Calculated properties

When Tb3Cr3Te4 (R-3m) is calculated with r²SCAN, the formation enthalpy is -0.78 eV atom⁻¹. We ran r2SCAN+rVV10 on Au₂SiTe₅W (P1̄) and found that its crystallographic density D_x is 8.31 g/cm³, its energy relative to the most stable decomposition products is 98 meV atom⁻¹ and its D(E_F) is 0.20 per eV per atom. When Y2Pt3Si (P21/c) is calculated with r²SCAN, the average volume per atom is 19.2 Å^3/atom. When GaMn₈Ti₇ (P4mm) is calculated with r²SCAN, the average volume per atom is 14.0 Å^3/atom. We ran r²SCAN on Ba₄CuN₃ (P2/m) and found that its highest magnetic moment on any atom is 0.23 Bohr magnetons, its magnetisation μ_0M is 0.01 T, its Fermi-level spin polarization magnitude is 12 % and its FM stabilisation energy against the most favourable competing order is -51 meV per magnetic atom. We ran r2SCAN+rVV10 on Re(NH₃)₂O(OH)₂·2H₂O (P1̄) and found that its average volume per atom is 7.8 Å^3/atom. We ran r2SCAN+rVV10 on Hg₄NaSbTe₃ (P4̄3m) and found that its computed E_gap is 0.00 eV. When RuSc₂Zr (P4/mmm) is calculated with r²SCAN, the formation enthalpy is -0.30 eV atom⁻¹. We ran r²SCAN on ZrSn2O4 (I4/mmm) and found that its formation enthalpy is -2.33 eV atom⁻¹. We ran r²SCAN on GaNbO₃ (P2₁/m) and found that its net magnetization is 0.00 μB per atom. When Be3AlV2O8 (P21/m) is calculated with r2SCAN+U (remark: the magnetic order is undecided), the net magnetization is 0.07 μB per atom. We ran r²SCAN on BiMn₃ (P6₃/mmc) and found that its average volume per atom is 18.4 Å^3/atom.